beta-indium(II) selenide (P6<sub>3</sub>/mmc, hexagonal), Cd replacing In (Cd<sub>In</sub>), 1-in-16 doping, with -4.5% equibiaxial strain parallel to (0001) | PBE+D3(BJ) (remark: doubtful: the moment doesn't fit the electron count, so bands are partly filled on this k-mesh) | net spin magnetic moment per cell: 0.551 Bohr magnetons | largest atomic spin magnetic moment: 0.027 Bohr magnetons
B20 cobalt monosilicide (P2<sub>1</sub>3, cubic), Zn replacing Si (Zn<sub>Si</sub>), on 1 of 16 sublattice sites | PBE (remark: doubtful: the moment doesn't fit the electron count, so bands are partly filled on this k-mesh) | net spin magnetic moment per cell: 1.463 Bohr magnetons | largest atomic spin magnetic moment: 0.149 Bohr magnetons
trigonal Mg<sub>6</sub>S<sub>5</sub>Se (P3m1, trigonal), Sb replacing Se (Sb<sub>Se</sub>), on 1 of 4 sublattice sites | LDA (remark: doubtful: the moment doesn't fit the electron count, so bands are partly filled on this k-mesh) | net spin magnetic moment per cell: 0.556 Bohr magnetons | largest atomic spin magnetic moment: 0.152 Bohr magnetons
orthorhombic titanium orthosilicate (Pnc2, orthorhombic), neutral Ti monovacancy (V<sub>Ti</sub>), 24-site supercell | PBE | net spin magnetic moment per cell: 4 Bohr magnetons | largest atomic spin magnetic moment: 0.574 Bohr magnetons
rhombohedral LaY<sub>2</sub>AlO<sub>6</sub> (R3, rhombohedral), N replacing O (N<sub>O</sub>) (next to 1 Al, 1 La and 2 Y), 16.7% N substitution | revTPSS | net spin magnetic moment per cell: 1 Bohr magnetons | largest atomic spin magnetic moment: 0.504 Bohr magnetons
Ge3Si3N8 (Pm), Al substituting for Si (site 2 of 3), 1 in 6 | PBE (remark: doubtful: the moment doesn't fit the electron count, so bands are partly filled on this k-mesh) | net spin magnetic moment per cell: 0.629 Bohr magnetons | largest atomic spin magnetic moment: 0.239 Bohr magnetons
ScBi2FeO6 (R3), Mn substituting for Fe, 1 in 4 | r2SCAN (remark: not the ground state) | net spin magnetic moment per cell: 19 Bohr magnetons | largest atomic spin magnetic moment: 3.853 Bohr magnetons
MnBi2Te4, Sn substituting for Bi in a sheet, 12.5% Sn | LAK | net spin magnetic moment per cell: 19 Bohr magnetons | largest atomic spin magnetic moment: 4.370 Bohr magnetons